| compound | case | functional | remark | result |
|---|---|---|---|---|
| methylated amorphous SiO2 with 2.8 × 10¹⁴ Si-CH3/cm² and 1.4 × 10¹⁴ OH/cm² (SiOCH model) | reaction C2H3O2* + NH3 → AcOH + NH2* at a full inhibitor layer of acetic acid (bound by AcOH + OH* → C2H3O2* + H2O; 0.7 per nm²), 1.45 nm² cell, gas at 10 Pa | transition-state theory on ωB97M-V//r2SCAN+rVV10 | r2SCAN+rVV10 missed its lab check on layers' densities and losses; one patch of a glass that a learned potential made; the slab may have a lower form | log₁₀ of the net reaction rate per surface site (s⁻¹) at 150 °C, side reactions ignored -5.1; log₁₀ of the net reaction rate per surface site (s⁻¹) at 250 °C, side reactions ignored -4.1; log₁₀ of the net reaction rate per surface site (s⁻¹) at 350 °C, side reactions ignored -3.4; log₁₀ of the net reaction rate per surface site (s⁻¹) at 450 °C, side reactions ignored -2.9 |
| W(110) (clean surface) | reaction HfCp2Me2 → Hf(C5H5)2Me* + Me* (HfCp2Me2 = bis(cyclopentadienyl)dimethylhafnium) at a full inhibitor layer of butanal (bound by butanal → C4H7O* + ½ H2; 4.0 per nm²), 1.48 nm² cell, gas at 10 Pa | transition-state theory on optB88-vdW//r2SCAN+rVV10 | not checked against measurements; a product has no bond to the surface, and might desorb; from a constrained structure, not a true saddle; other bonds change too; the inhibitors move aside, over an unknown barrier; the top may be a constrained point on the way into the layer; with estimated vibrations | log₁₀ of the net reaction rate per surface site (s⁻¹) at 150 °C, side reactions ignored 0.9; log₁₀ of the net reaction rate per surface site (s⁻¹) at 250 °C, side reactions ignored 0.3; log₁₀ of the net reaction rate per surface site (s⁻¹) at 350 °C, side reactions ignored -1.5 |